Calculations on NbCuAg (P63/mmc) with HSE06 yield an average volume per atom of 15.4 Å³/atom.

With PET-OMAD-S (machine-learned potential), we obtain for ScMoN3 (scandium molybdenum nitride) (Cmcm, orthorhombic) an average volume per atom of 12.0 Å³/atom.

With PBEsol, we obtain for BaTeWO6 (P3, trigonal) a frequency of the lowest Γ-point optical mode (negative values denote imaginary frequencies) of 65.07 cm-1, an average electronic part of the relative permittivity of 4.290, a zero-frequency electronic refractive index (directional average) of 2.071 and a linear birefringence (e-ray index minus o-ray index) of -0.427.

With PET-OMAD-S (machine-learned potential), we obtain for Hf2MoPt intermetallic (Fm-3m, cubic) a speed of sound (longitudinal, polycrystalline) of 4.277 km s⁻¹, an aggregate shear-wave velocity V_S of 2.250 km s⁻¹ and a Debye temperature from elastic constants of 288.5 K.

With OFR2, we obtain for LaCo3Al2 intermetallic (P6/mmm, hexagonal) a net magnetic moment μ of 0.18 μB per atom.

Calculations on BeZnSnSiP4 (I-4, tetragonal) with PBEsol yield an average volume per atom of 19.2 Å³/atom.

Calculations on Li2NaInCl6 (lithium sodium indium chloride) (R3, rhombohedral) ((10-10) plane strained biaxially by -1.6%) with CAM-B3LYP yield an average volume per atom of 21.9 Å³/atom.

Calculations on Ni2B (I4/mcm) (-2% biaxial strain in the (001) plane) with HSE03 (remark: without LO-TO splitting) yield a highest-frequency Γ mode without LO–TO splitting of 491 cm-1.